Relaxed structures from a DFT study of the reaction Y-O-H* + SiMe3(NMe2) → Y-O-SiMe3* + HNMe2 (next cycle's ligand exchange; following O-H* + YCp3 → O-Y(C5H5)2* + CpH and then O-Y(C5H5)2* + H2O → O-Y(C5H5)(OH)* + CpH and then O-Y(C5H5)(OH)* + H2O → O-Y(OH)2* + CpH; the grafted Y is bonded to three O and one OH of the surface) on α-cristobalite SiO2(101) with 4.9 single silanols per nm²

They can include metastable forms, forms that only their symmetry keeps from distorting, and reference structures, such as a clean host or a free molecule. Many lattices were held, and may come from another functional. Learned potentials proposed many of the starting structures, and made any amorphous part.

A slab (5 C, 32 H, 1 N, 66 O, 33 Si and 1 Y atoms), relaxed in r2SCAN+rVV10 with the first 40 atoms held:
138
Lattice="12.8567 0 0 -2.0524 12.6918 0 0 0 27.5" pbc="T T F"
H 7.08 2.814 6
H 3.353 5.987 6
H -0.375 9.16 6
H 8.755 12.333 6
H 1.73 0.184 6.474
H 10.859 3.357 6.474
H 7.132 6.53 6.474
H 3.405 9.703 6.474
O 5.86 1.102 7.332
O 2.133 4.275 7.332
O 11.262 7.448 7.332
O 7.535 10.621 7.332
Si 6.589 2.542 7.355
Si 2.862 5.715 7.355
Si -0.866 8.888 7.355
Si 8.264 12.061 7.355
Si 2.254 0.294 7.843
O 9.266 0.518 7.774
Si 11.383 3.467 7.843
O 5.539 3.691 7.774
Si 7.656 6.64 7.843
O 1.812 6.864 7.774
Si 3.929 9.813 7.843
O 10.942 10.037 7.774
O 0 2.816 7.898
O 9.129 5.989 7.898
O 5.402 9.162 7.898
O 1.675 12.335 7.898
Si 5.232 0.017 8.345
O 2.383 1.84 8.29
Si 1.505 3.19 8.345
O 11.512 5.013 8.29
Si 10.634 6.363 8.345
O 7.785 8.186 8.29
Si 6.907 9.536 8.345
O 4.058 11.358 8.29
O 7.806 2.577 8.414
O 4.078 5.75 8.414
O 0.351 8.923 8.414
O 9.48 12.096 8.414
Si 9.106 1.724 8.848
Si 5.377 4.895 8.838
O 10.411 2.673 8.868
O 6.681 5.848 8.864
Si 1.651 8.062 8.85
O 2.952 9.021 8.864
Si 10.777 11.237 8.856
O -0.775 12.191 8.867
O 5.278 0.636 9.833
O 10.694 6.986 9.832
O 6.886 10.195 9.83
O 1.537 3.766 9.856
O 5.163 4.292 10.309
O 1.475 7.433 10.325
O 8.907 1.18 10.36
O 10.541 10.681 10.355
Si 4.519 0.425 11.236
O 9.236 5.298 11.209
O 1.675 11.714 11.23
Si 0.917 3.534 11.327
Si 10.04 6.706 11.275
O 5.476 8.527 11.26
Si 6.268 9.93 11.298
O 0.085 2.135 11.351
O 3.588 1.697 11.542
O -0.103 4.756 11.629
O 9.01 7.902 11.608
O 5.252 11.121 11.738
Si 5.688 4.525 11.817
Si 1.986 7.696 11.841
Si 9.404 1.362 11.887
Si 11.072 10.809 11.882
O 7.151 3.846 11.983
O -0.319 10.171 12.017
O 10.852 0.697 12.111
O 3.444 7.047 12.094
O 2.1 9.269 12.132
O 5.875 6.093 12.152
Si 8.663 4.282 12.328
O 5.652 0.403 12.428
Si 12.401 1.056 12.431
O 9.527 2.91 12.354
O 11.183 6.675 12.42
Si 4.987 7.43 12.359
O 7.466 9.916 12.385
Si 1.214 10.611 12.365
O -1.693 12.359 12.356
O 2.044 3.54 12.484
O 8.314 0.613 12.832
Si 3.431 2.735 12.812
O 4.639 3.827 12.802
Si -0.295 5.898 12.76
O 0.935 6.942 12.822
Si 8.767 9.023 12.751
Si 4.985 12.32 12.777
O 10.044 10.009 12.85
O 8.799 5.079 13.748
O 1.41 11.188 13.821
O 5.181 8.014 13.859
O -0.241 1.616 13.952
H -0.31 2.569 14.089
O 3.451 1.955 14.184
O -0.439 5.157 14.211
H 8.707 7.357 14.224
H 6.091 8.1 14.174
O 8.419 8.278 14.16
H 7.129 2.337 14.344
O 4.567 11.865 14.298
H 9.048 4.57 14.528
Y 4.301 0.146 14.936
H 0.248 5.363 14.85
H 5.218 11.74 14.997
H -0.271 11.87 14.988
H 1.445 0.665 15.164
H 6.811 3.848 15.182
C 6.853 2.762 15.315
H 8.989 0.321 15.424
H 5.835 2.444 15.554
H 10.113 3.221 15.619
O -0.099 12.632 15.563
C 8.677 0.494 16.46
C 9.554 3.38 16.552
H 9.288 4.441 16.627
Si 8.051 2.247 16.653
H 5.839 12.476 16.744
O 5.186 0.237 16.778
H 9.551 0.295 17.086
H 10.264 3.176 17.36
H 5.643 0.721 17.473
H 5.863 3.829 17.555
N 7.214 2.337 18.173
C 6.363 3.481 18.461
H 6.923 4.328 18.892
H 8.465 0.955 19.149
H 5.586 3.201 19.183
C 7.861 1.836 19.375
H 8.515 2.587 19.851
H 7.108 1.541 20.116

A slab (5 C, 32 H, 1 N, 66 O, 33 Si and 1 Y atoms), relaxed in r2SCAN+rVV10 with the first 40 atoms held:
138
Lattice="12.8567 0 0 -2.0524 12.6918 0 0 0 27.5" pbc="T T F"
H 7.08 2.814 6
H 3.353 5.987 6
H -0.375 9.16 6
H 8.755 12.333 6
H 1.73 0.184 6.474
H 10.859 3.357 6.474
H 7.132 6.53 6.474
H 3.405 9.703 6.474
O 5.86 1.102 7.332
O 2.133 4.275 7.332
O 11.262 7.448 7.332
O 7.535 10.621 7.332
Si 6.589 2.542 7.355
Si 2.862 5.715 7.355
Si -0.866 8.888 7.355
Si 8.264 12.061 7.355
Si 2.254 0.294 7.843
O 9.266 0.518 7.774
Si 11.383 3.467 7.843
O 5.539 3.691 7.774
Si 7.656 6.64 7.843
O 1.812 6.864 7.774
Si 3.929 9.813 7.843
O 10.942 10.037 7.774
O 0 2.816 7.898
O 9.129 5.989 7.898
O 5.402 9.162 7.898
O 1.675 12.335 7.898
Si 5.232 0.017 8.345
O 2.383 1.84 8.29
Si 1.505 3.19 8.345
O 11.512 5.013 8.29
Si 10.634 6.363 8.345
O 7.785 8.186 8.29
Si 6.907 9.536 8.345
O 4.058 11.358 8.29
O 7.806 2.577 8.414
O 4.078 5.75 8.414
O 0.351 8.923 8.414
O 9.48 12.096 8.414
Si 5.376 4.895 8.837
Si 9.107 1.724 8.85
O 10.411 2.675 8.868
O 6.681 5.848 8.864
Si 1.651 8.062 8.851
O 2.952 9.022 8.864
Si 10.778 11.237 8.856
O -0.775 12.191 8.867
O 5.283 0.635 9.833
O 10.696 6.999 9.824
O 6.884 10.192 9.832
O 1.53 3.771 9.856
O 5.156 4.288 10.305
O 1.478 7.432 10.326
O 8.917 1.183 10.365
O 10.542 10.679 10.355
Si 4.523 0.425 11.236
O 9.252 5.311 11.21
O 1.679 11.715 11.231
Si 0.922 3.535 11.332
Si 10.045 6.725 11.268
O 5.474 8.534 11.279
Si 6.27 9.935 11.304
O 0.093 2.135 11.354
O 3.592 1.697 11.536
O 9.003 7.913 11.595
O -0.103 4.749 11.654
O 5.261 11.132 11.744
Si 5.69 4.521 11.808
Si 1.985 7.695 11.844
Si 9.41 1.375 11.893
Si 11.076 10.809 11.881
O 7.158 3.847 11.96
O -0.315 10.171 12.015
O 10.857 0.711 12.131
O 5.876 6.09 12.14
O 3.444 7.046 12.098
O 2.107 9.269 12.128
Si 8.664 4.295 12.317
O 5.655 0.406 12.428
Si 12.412 1.06 12.44
O 9.529 2.925 12.354
O 11.195 6.717 12.403
Si 4.987 7.424 12.365
O 7.47 9.923 12.391
Si 1.219 10.609 12.364
O -1.691 12.358 12.353
O 2.056 3.541 12.479
Si 8.77 9.026 12.748
O 8.316 0.631 12.839
Si 3.438 2.733 12.808
O 4.653 3.819 12.801
Si -0.301 5.908 12.761
O 0.926 6.954 12.824
Si 4.992 12.332 12.781
O 10.049 10.008 12.851
O 8.783 5.107 13.732
O 1.413 11.18 13.823
O 5.19 7.983 13.874
O -0.208 1.613 13.96
H -0.234 2.568 14.104
O 3.462 1.947 14.177
O -0.462 5.127 14.185
H 8.676 7.329 14.176
H 6.103 8.096 14.17
O 8.435 8.266 14.152
H 7.117 2.464 14.339
O 4.578 11.879 14.304
H 8.855 4.592 14.543
Y 4.302 0.142 14.934
H -0.368 5.64 14.992
H 5.229 11.785 15.007
H -0.255 11.853 14.985
H 1.434 0.643 15.163
H 6.71 3.95 15.19
C 6.805 2.865 15.309
H 8.98 0.477 15.43
H 5.796 2.498 15.517
O -0.096 12.618 15.561
H 10.056 3.411 15.703
C 8.659 0.635 16.465
C 9.464 3.541 16.62
Si 7.987 2.369 16.668
H 9.167 4.594 16.7
H 5.837 12.597 16.738
O 5.203 0.257 16.77
H 9.534 0.454 17.097
H 10.152 3.342 17.448
H 5.632 0.774 17.459
H 5.728 3.877 17.541
N 7.113 2.421 18.169
C 6.227 3.54 18.452
H 6.758 4.4 18.893
H 8.376 1.057 19.157
H 5.45 3.235 19.163
C 7.748 1.923 19.379
H 8.374 2.684 19.875
H 6.986 1.604 20.102

A slab (5 C, 32 H, 1 N, 66 O, 33 Si and 1 Y atoms), relaxed in r2SCAN+rVV10 with the first 40 atoms held:
138
Lattice="12.8567 0 0 -2.0524 12.6918 0 0 0 27.5" pbc="T T F"
H 7.08 2.814 6
H 3.353 5.987 6
H -0.375 9.16 6
H 8.755 12.333 6
H 1.73 0.184 6.474
H 10.859 3.357 6.474
H 7.132 6.53 6.474
H 3.405 9.703 6.474
O 5.86 1.102 7.332
O 2.133 4.275 7.332
O 11.262 7.448 7.332
O 7.535 10.621 7.332
Si 6.589 2.542 7.355
Si 2.862 5.715 7.355
Si -0.866 8.888 7.355
Si 8.264 12.061 7.355
Si 2.254 0.294 7.843
O 9.266 0.518 7.774
Si 11.383 3.467 7.843
O 5.539 3.691 7.774
Si 7.656 6.64 7.843
O 1.812 6.864 7.774
Si 3.929 9.813 7.843
O 10.942 10.037 7.774
O 0 2.816 7.898
O 9.129 5.989 7.898
O 5.402 9.162 7.898
O 1.675 12.335 7.898
Si 5.232 0.017 8.345
O 2.383 1.84 8.29
Si 1.505 3.19 8.345
O 11.512 5.013 8.29
Si 10.634 6.363 8.345
O 7.785 8.186 8.29
Si 6.907 9.536 8.345
O 4.058 11.358 8.29
O 7.806 2.577 8.414
O 4.078 5.75 8.414
O 0.351 8.923 8.414
O 9.48 12.096 8.414
Si 9.106 1.723 8.848
Si 5.375 4.894 8.838
O 10.41 2.675 8.868
O 6.681 5.846 8.865
Si 1.652 8.064 8.851
O 2.953 9.022 8.864
Si 10.779 11.238 8.857
O -0.774 12.193 8.865
O 5.3 0.635 9.836
O 1.529 3.782 9.848
O 10.666 6.971 9.842
O 6.897 10.195 9.825
O 5.145 4.284 10.304
O 1.476 7.457 10.335
O 8.902 1.169 10.353
O 10.566 10.68 10.359
Si 4.52 0.424 11.225
O 1.67 11.717 11.195
O 0.048 2.17 11.326
Si 0.893 3.557 11.313
O 9.225 5.328 11.307
Si 10.034 6.731 11.304
O 5.5 8.517 11.264
Si 6.27 9.931 11.287
O 3.596 1.699 11.523
O -0.109 4.792 11.621
O 9.019 7.944 11.633
O 5.232 11.12 11.686
Si 5.669 4.507 11.812
Si 9.397 1.365 11.879
Si 1.988 7.719 11.853
Si 11.078 10.85 11.891
O 7.123 3.808 11.972
O 10.844 0.7 12.104
O 5.864 6.074 12.143
O 3.447 7.071 12.097
O -0.316 10.211 12.075
O 2.098 9.291 12.159
O 9.512 2.913 12.331
O -1.683 12.407 12.324
Si 12.388 1.09 12.422
Si 8.621 4.266 12.362
O 11.193 6.721 12.433
Si 4.997 7.423 12.36
O 7.458 9.957 12.384
Si 1.227 10.646 12.365
O 5.634 0.368 12.45
O 2.029 3.545 12.459
O 8.302 0.609 12.817
Si 3.403 2.735 12.789
O 4.62 3.815 12.805
Si -0.291 5.921 12.765
O 0.936 6.97 12.833
Si 8.765 9.078 12.761
Si 4.998 12.296 12.753
O 10.039 10.066 12.859
O 8.685 5.005 13.817
O 1.481 11.287 13.793
O -0.249 1.653 13.933
O 5.202 7.993 13.862
O 3.397 1.927 14.148
H -0.377 2.596 14.096
O -0.42 5.138 14.189
H 6.112 8.11 14.167
O 8.398 8.37 14.183
H 8.762 7.488 14.329
O 4.634 11.778 14.27
H 6.419 1.681 14.635
H 8.268 4.547 14.553
Y 4.459 0.207 14.813
H 0.05 5.509 14.939
H 5.319 11.781 14.954
H 1.789 0.795 15.34
H -0.168 11.958 15.324
H 8.63 0.555 15.66
C 6.393 2.055 15.678
H 5.534 2.738 15.747
H 7.279 2.701 15.687
O 2.233 0.048 15.775
C 8.378 0.186 16.66
H 6.346 11.779 16.66
O 3.227 12.651 16.849
H 9.21 0.476 17.309
Si 6.739 0.884 17.33
H 3.283 11.922 17.505
H 7.367 3.275 17.872
C 6.847 2.46 18.384
H 5.839 2.829 18.61
N 4.571 12.396 18.813
H 6.525 11.597 18.874
H 4.686 0.408 19.3
H 7.341 2.285 19.344
C 5.771 12.025 19.535
C 5.602 0.062 19.791
H 8.289 0.185 20.071
H 5.538 11.268 20.297
H 3.286 11.886 20.414
H 5.925 0.862 20.481

A slab (5 C, 32 H, 1 N, 66 O, 33 Si and 1 Y atoms), relaxed in r2SCAN+rVV10 with the first 40 atoms held:
138
Lattice="12.8567 0 0 -2.0524 12.6918 0 0 0 27.5" pbc="T T F"
H 7.08 2.814 6
H 3.353 5.987 6
H -0.375 9.16 6
H 8.755 12.333 6
H 1.73 0.184 6.474
H 10.859 3.357 6.474
H 7.132 6.53 6.474
H 3.405 9.703 6.474
O 5.86 1.102 7.332
O 2.133 4.275 7.332
O 11.262 7.448 7.332
O 7.535 10.621 7.332
Si 6.589 2.542 7.355
Si 2.862 5.715 7.355
Si -0.866 8.888 7.355
Si 8.264 12.061 7.355
Si 2.254 0.294 7.843
O 9.266 0.518 7.774
Si 11.383 3.467 7.843
O 5.539 3.691 7.774
Si 7.656 6.64 7.843
O 1.812 6.864 7.774
Si 3.929 9.813 7.843
O 10.942 10.037 7.774
O 0 2.816 7.898
O 9.129 5.989 7.898
O 5.402 9.162 7.898
O 1.675 12.335 7.898
Si 5.232 0.017 8.345
O 2.383 1.84 8.29
Si 1.505 3.19 8.345
O 11.512 5.013 8.29
Si 10.634 6.363 8.345
O 7.785 8.186 8.29
Si 6.907 9.536 8.345
O 4.058 11.358 8.29
O 7.806 2.577 8.414
O 4.078 5.75 8.414
O 0.351 8.923 8.414
O 9.48 12.096 8.414
Si 9.106 1.723 8.849
Si 5.376 4.894 8.839
O 10.41 2.675 8.868
O 6.682 5.846 8.865
Si 1.652 8.064 8.851
O 2.953 9.023 8.864
Si 10.778 11.238 8.856
O -0.775 12.192 8.866
O 5.299 0.638 9.835
O 1.528 3.782 9.849
O 10.672 6.974 9.84
O 6.898 10.195 9.826
O 5.149 4.29 10.309
O 1.479 7.453 10.333
O 8.903 1.168 10.356
O 10.557 10.677 10.355
Si 4.518 0.43 11.224
O 1.665 11.724 11.191
O 0.044 2.173 11.328
Si 0.892 3.56 11.314
O 9.217 5.329 11.288
Si 10.031 6.73 11.296
O 5.491 8.522 11.262
Si 6.268 9.934 11.287
O 3.593 1.705 11.52
O -0.108 4.797 11.622
O 9.017 7.945 11.62
O 5.237 11.128 11.686
Si 5.668 4.515 11.819
Si 9.392 1.364 11.884
Si 1.985 7.722 11.85
Si 11.073 10.845 11.884
O 7.123 3.82 11.985
O 10.842 0.704 12.114
O 3.443 7.077 12.107
O 2.096 9.297 12.146
O -0.32 10.205 12.059
O 5.859 6.082 12.153
O 9.509 2.914 12.332
O -1.686 12.403 12.316
O 5.632 0.377 12.448
Si 12.389 1.087 12.419
Si 8.626 4.272 12.355
O 11.183 6.713 12.432
Si 4.994 7.433 12.365
O 7.455 9.951 12.386
Si 1.219 10.647 12.353
O 2.027 3.548 12.462
O 8.297 0.612 12.826
Si 3.402 2.737 12.79
O 4.618 3.819 12.807
Si -0.296 5.926 12.766
O 0.93 6.978 12.83
Si 8.764 9.071 12.756
Si 4.99 12.3 12.755
O 10.036 10.062 12.857
O 8.72 5.023 13.802
O 1.462 11.281 13.785
O -0.226 1.643 13.932
O 5.205 8.016 13.862
O 3.394 1.928 14.148
H -0.37 2.582 14.101
O -0.425 5.165 14.202
H 6.118 8.105 14.168
O 8.405 8.346 14.172
H 8.758 7.456 14.297
O 4.606 11.772 14.262
H 8.436 4.525 14.575
Y 4.417 0.186 14.834
H 6.41 1.598 14.856
H 0.16 5.468 14.9
H 5.282 11.702 14.95
H 1.728 0.813 15.26
H -0.264 11.977 15.342
O 2.16 0.085 15.738
H 8.509 0.395 15.877
C 6.278 1.867 15.925
H 5.396 2.525 15.982
H 7.132 2.536 16.077
H 6.181 11.52 16.703
C 6.167 12.614 16.82
O 3.057 12.381 16.877
H 3.065 11.577 17.433
H 9.026 0.134 17.529
Si 6.551 0.539 17.497
H 7.1 2.882 18.289
C 6.568 2.015 18.688
N 4.353 11.918 18.85
H 5.541 2.346 18.884
H 6.313 11.134 18.908
H 2.387 12.546 19.331
C 5.532 11.496 19.578
H 7.006 1.757 19.657
C 3.288 12.158 19.818
H 5.968 12.301 20.204
H 5.282 10.673 20.261
H 3.014 11.227 20.335
H 5.625 0.192 20.601

A slab (5 C, 32 H, 1 N, 66 O, 33 Si and 1 Y atoms), relaxed in r2SCAN+rVV10 with the first 40 atoms held:
138
Lattice="12.8567 0 0 -2.0524 12.6918 0 0 0 27.5" pbc="T T F"
H 7.08 2.814 6
H 3.353 5.987 6
H -0.375 9.16 6
H 8.755 12.333 6
H 1.73 0.184 6.474
H 10.859 3.357 6.474
H 7.132 6.53 6.474
H 3.405 9.703 6.474
O 5.86 1.102 7.332
O 2.133 4.275 7.332
O 11.262 7.448 7.332
O 7.535 10.621 7.332
Si 6.589 2.542 7.355
Si 2.862 5.715 7.355
Si -0.866 8.888 7.355
Si 8.264 12.061 7.355
Si 2.254 0.294 7.843
O 9.266 0.518 7.774
Si 11.383 3.467 7.843
O 5.539 3.691 7.774
Si 7.656 6.64 7.843
O 1.812 6.864 7.774
Si 3.929 9.813 7.843
O 10.942 10.037 7.774
O 0 2.816 7.898
O 9.129 5.989 7.898
O 5.402 9.162 7.898
O 1.675 12.335 7.898
Si 5.232 0.017 8.345
O 2.383 1.84 8.29
Si 1.505 3.19 8.345
O 11.512 5.013 8.29
Si 10.634 6.363 8.345
O 7.785 8.186 8.29
Si 6.907 9.536 8.345
O 4.058 11.358 8.29
O 7.806 2.577 8.414
O 4.078 5.75 8.414
O 0.351 8.923 8.414
O 9.48 12.096 8.414
Si 9.106 1.724 8.85
Si 5.376 4.895 8.838
O 10.411 2.674 8.868
O 6.682 5.847 8.865
Si 1.652 8.063 8.851
O 2.952 9.022 8.864
Si 10.777 11.237 8.857
O -0.775 12.191 8.866
O 5.298 0.624 9.84
O 10.685 6.987 9.832
O 6.896 10.194 9.827
O 1.524 3.775 9.852
O 5.152 4.291 10.307
O 1.476 7.448 10.331
O 8.907 1.18 10.362
O 10.545 10.682 10.357
Si 4.512 0.43 11.23
O 1.649 11.731 11.219
O 0.052 2.164 11.349
Si 0.896 3.553 11.321
O 9.227 5.333 11.255
Si 10.034 6.737 11.282
O 5.466 8.543 11.267
Si 6.262 9.944 11.289
O 3.6 1.72 11.505
O -0.11 4.787 11.627
O 9.011 7.946 11.596
O 5.247 11.152 11.684
Si 5.673 4.529 11.814
Si 1.977 7.721 11.85
Si 9.391 1.387 11.891
Si 11.061 10.836 11.888
O 7.131 3.84 11.986
O -0.334 10.194 12.048
O 10.834 0.718 12.134
O 5.858 6.099 12.138
O 3.434 7.074 12.112
O 2.089 9.296 12.139
O 9.512 2.937 12.336
Si 8.635 4.301 12.346
O -1.702 12.391 12.335
Si 12.386 1.083 12.439
O 11.182 6.721 12.421
Si 4.982 7.441 12.364
O 7.448 9.943 12.389
Si 1.202 10.637 12.369
O 5.621 0.382 12.459
O 2.034 3.548 12.466
Si 8.755 9.055 12.749
O 8.284 0.647 12.83
Si 3.416 2.743 12.781
O 4.626 3.833 12.805
Si -0.302 5.924 12.76
O 0.919 6.978 12.83
Si 4.989 12.319 12.756
O 10.024 10.049 12.858
O 8.729 5.083 13.776
O 1.421 11.241 13.814
O 5.193 8.01 13.867
O -0.233 1.636 13.955
O 3.429 1.923 14.133
H -0.348 2.581 14.113
O 8.404 8.299 14.149
O -0.432 5.14 14.185
H 8.698 7.379 14.216
H 6.105 8.114 14.17
O 4.627 11.784 14.265
H 8.426 4.59 14.55
Y 4.403 0.193 14.864
H 7.597 2.661 14.871
H -0.03 5.555 14.951
H 5.3 11.791 14.957
H -0.148 11.935 15.185
H 1.668 0.751 15.329
H 8.848 0.16 15.649
O 2.144 0.007 15.734
C 7.538 2.958 15.926
H 6.777 3.739 16.025
H 8.511 3.357 16.237
H 3.385 10.557 16.234
O 5.698 0.815 16.411
C 8.499 0.199 16.689
H 1.654 10.806 16.676
Si 7.099 1.433 16.938
C 2.646 10.456 17.037
H 6.153 11.885 17.016
H 2.533 9.382 17.214
H 9.38 0.471 17.28
H 3.271 12.097 18.009
N 3.106 11.121 18.237
C 6.991 1.87 18.748
H 6.147 2.54 18.939
H 1.129 11.377 19.039
H 7.9 2.365 19.104
C 2.137 11.023 19.316
H 6.847 0.97 19.355
H 2.046 9.98 19.635
H 2.482 11.604 20.174

A slab (5 C, 32 H, 1 N, 66 O, 33 Si and 1 Y atoms), relaxed in r2SCAN+rVV10 with the first 40 atoms held:
138
Lattice="12.8567 0 0 -2.0524 12.6918 0 0 0 27.5" pbc="T T F"
H 7.08 2.814 6
H 3.353 5.987 6
H -0.375 9.16 6
H 8.755 12.333 6
H 1.73 0.184 6.474
H 10.859 3.357 6.474
H 7.132 6.53 6.474
H 3.405 9.703 6.474
O 5.86 1.102 7.332
O 2.133 4.275 7.332
O 11.262 7.448 7.332
O 7.535 10.621 7.332
Si 6.589 2.542 7.355
Si 2.862 5.715 7.355
Si -0.866 8.888 7.355
Si 8.264 12.061 7.355
Si 2.254 0.294 7.843
O 9.266 0.518 7.774
Si 11.383 3.467 7.843
O 5.539 3.691 7.774
Si 7.656 6.64 7.843
O 1.812 6.864 7.774
Si 3.929 9.813 7.843
O 10.942 10.037 7.774
O 0 2.816 7.898
O 9.129 5.989 7.898
O 5.402 9.162 7.898
O 1.675 12.335 7.898
Si 5.232 0.017 8.345
O 2.383 1.84 8.29
Si 1.505 3.19 8.345
O 11.512 5.013 8.29
Si 10.634 6.363 8.345
O 7.785 8.186 8.29
Si 6.907 9.536 8.345
O 4.058 11.358 8.29
O 7.806 2.577 8.414
O 4.078 5.75 8.414
O 0.351 8.923 8.414
O 9.48 12.096 8.414
Si 9.104 1.721 8.842
Si 5.38 4.896 8.847
Si 1.647 8.065 8.845
O 10.409 2.673 8.867
O 6.681 5.853 8.863
O 2.955 9.014 8.867
Si 10.779 11.239 8.855
O -0.774 12.193 8.866
O 5.301 0.633 9.83
O 10.671 6.984 9.838
O 6.891 10.188 9.832
O 1.556 3.759 9.862
O 8.884 1.134 10.328
O 5.2 4.331 10.341
O 1.408 7.459 10.32
O 10.568 10.678 10.355
Si 4.57 0.403 11.243
O 9.238 5.281 11.232
O 1.75 11.674 11.238
O 0.075 2.119 11.31
Si 0.936 3.496 11.329
Si 10.029 6.691 11.285
O 5.481 8.517 11.263
Si 6.282 9.924 11.303
O 3.605 1.656 11.526
O -0.071 4.727 11.646
O 9.012 7.885 11.664
Si 9.403 1.323 11.842
Si 1.967 7.674 11.821
O 5.271 11.102 11.764
Si 5.687 4.527 11.87
Si -1.745 10.828 11.876
O 10.852 0.635 12.033
O 3.426 6.995 11.96
O -0.28 10.185 12.021
O 7.151 3.864 12.078
O 2.123 9.229 12.189
O 9.563 2.88 12.252
O 5.842 6.093 12.269
Si 4.937 7.426 12.333
O -1.662 12.378 12.343
O 5.698 0.408 12.432
Si 12.381 1.046 12.392
Si 8.69 4.241 12.352
O 11.186 6.638 12.419
O 7.489 9.891 12.381
Si 1.257 10.6 12.382
O 2.042 3.452 12.509
O 8.338 0.607 12.824
Si 3.447 2.662 12.818
O 4.623 3.791 12.81
Si -0.287 5.874 12.759
O 0.947 6.912 12.83
Si 8.813 9.046 12.775
O 10.08 10.04 12.847
Si 5.015 12.279 12.856
O 8.821 4.894 13.84
O 5.084 8.023 13.844
O 1.456 11.183 13.838
O 12.501 1.631 13.91
H 12.418 2.584 14.029
H 4.669 8.876 14.02
H 9.706 5.133 14.139
O 3.519 1.843 14.17
O -0.496 5.157 14.218
H 8.024 7.687 14.344
O 8.646 8.419 14.268
O 4.677 11.84 14.35
H 7.848 12.188 14.295
Y 4.615 0.07 14.828
H 0.195 5.307 14.868
H 7.878 10.607 15.11
H 0.035 11.922 15.153
H 2.003 0.751 15.311
C 7.885 11.687 15.262
H 8.873 1.38 15.382
H 5.841 11.918 15.429
H 8.797 11.975 15.787
O 0.249 12.641 15.772
H 5.976 9.057 16.1
N 6.693 12.084 16.066
C 8.745 0.855 16.331
H 4.509 9.926 16.593
O 5.284 0.178 16.826
H 7.787 1.129 16.775
C 5.488 9.574 16.931
H 9.567 1.112 17.002
H 8.698 9.854 17.373
H 4.705 0.357 17.57
Si 6.488 10.998 17.558
H 5.328 8.838 17.725
C 8.194 10.495 18.1
H 8.839 11.356 18.303
H 4.689 12.386 18.44
C 5.618 11.983 18.856
H 8.107 9.932 19.035
H 8.28 0.111 19.244
H 5.371 11.326 19.697

A slab (5 C, 32 H, 1 N, 66 O, 33 Si and 1 Y atoms), relaxed in r2SCAN+rVV10 with the first 40 atoms held:
138
Lattice="12.8567 0 0 -2.0524 12.6918 0 0 0 27.5" pbc="T T F"
H 7.08 2.814 6
H 3.353 5.987 6
H -0.375 9.16 6
H 8.755 12.333 6
H 1.73 0.184 6.474
H 10.859 3.357 6.474
H 7.132 6.53 6.474
H 3.405 9.703 6.474
O 5.86 1.102 7.332
O 2.133 4.275 7.332
O 11.262 7.448 7.332
O 7.535 10.621 7.332
Si 6.589 2.542 7.355
Si 2.862 5.715 7.355
Si -0.866 8.888 7.355
Si 8.264 12.061 7.355
Si 2.254 0.294 7.843
O 9.266 0.518 7.774
Si 11.383 3.467 7.843
O 5.539 3.691 7.774
Si 7.656 6.64 7.843
O 1.812 6.864 7.774
Si 3.929 9.813 7.843
O 10.942 10.037 7.774
O 0 2.816 7.898
O 9.129 5.989 7.898
O 5.402 9.162 7.898
O 1.675 12.335 7.898
Si 5.232 0.017 8.345
O 2.383 1.84 8.29
Si 1.505 3.19 8.345
O 11.512 5.013 8.29
Si 10.634 6.363 8.345
O 7.785 8.186 8.29
Si 6.907 9.536 8.345
O 4.058 11.358 8.29
O 7.806 2.577 8.414
O 4.078 5.75 8.414
O 0.351 8.923 8.414
O 9.48 12.096 8.414
Si 9.107 1.723 8.845
Si 5.381 4.895 8.84
Si 1.651 8.063 8.85
O 10.41 2.675 8.866
O 6.68 5.855 8.861
O 2.952 9.02 8.864
Si 10.776 11.236 8.855
O -0.777 12.192 8.867
O 5.295 0.645 9.828
O 10.71 7.002 9.82
O 6.841 10.212 9.829
O 1.52 3.761 9.862
O 8.92 1.156 10.347
O 5.211 4.29 10.317
O 1.474 7.427 10.323
O 10.531 10.661 10.345
Si 4.523 0.438 11.226
O 9.231 5.301 11.166
Si 10.023 6.712 11.24
O 1.66 11.735 11.183
Si 0.909 3.53 11.338
O 5.434 8.578 11.29
Si 6.245 9.973 11.316
O 0.057 2.143 11.371
O 3.597 1.722 11.511
O 8.985 7.902 11.558
O -0.102 4.761 11.657
Si 5.693 4.556 11.835
Si 1.974 7.716 11.838
Si 9.4 1.377 11.873
Si 11.074 10.792 11.868
O 5.271 11.157 11.851
O -0.313 10.166 11.983
O 10.834 0.687 12.144
O 7.159 3.906 12.091
O 5.861 6.134 12.134
O 3.423 7.061 12.124
O 2.103 9.289 12.099
O 9.573 2.939 12.265
Si 8.698 4.296 12.323
Si 1.213 10.633 12.322
O -1.705 12.346 12.319
O 5.626 0.406 12.437
Si 12.391 1.037 12.432
O 11.152 6.686 12.401
Si 4.965 7.459 12.372
O 7.488 9.927 12.355
O 2.035 3.524 12.494
Si -0.315 5.929 12.748
Si 8.768 9.011 12.713
O 8.282 0.706 12.828
Si 3.441 2.736 12.799
O 4.621 3.862 12.795
O 0.904 6.98 12.821
O 10.057 9.976 12.84
Si 4.972 12.381 12.873
O 8.892 5.032 13.777
O 1.426 11.217 13.769
O 5.184 8.012 13.883
O -0.218 1.56 13.966
H -0.218 2.514 14.109
H 9.784 4.987 14.145
H 8.623 7.3 14.137
O 8.407 8.243 14.111
O 3.49 1.939 14.158
O -0.528 5.214 14.211
H 6.106 8.095 14.162
O 4.619 12.056 14.428
H 7.157 10.547 14.6
H 9.826 0.126 14.738
Y 4.299 0.101 14.902
H 0.002 5.562 14.932
H 1.377 0.557 15.092
H 5.39 11.99 15.192
O 1.967 0.107 15.721
C 7.062 10.539 15.688
C 9.548 0.212 15.791
H 9.095 1.193 15.947
H 6.371 9.738 15.959
H 8.049 10.321 16.114
N 6.533 11.839 16.135
H 10.468 0.139 16.385
H 2.004 0.682 16.495
O 4.659 0.178 16.932
H 3.938 10.671 17.285
H 6.771 1.209 17.636
Si 6.053 11.829 17.858
H 2.589 12.62 17.854
H 5.105 9.533 17.992
C 4.712 10.552 18.047
C 7.557 0.855 18.307
H 8.39 1.564 18.3
H 7.89 10.341 18.666
H 8.366 12.04 18.785
C 7.529 11.346 18.9
H 4.232 10.658 19.025
H 7.143 0.854 19.321
H 7.249 11.351 19.959
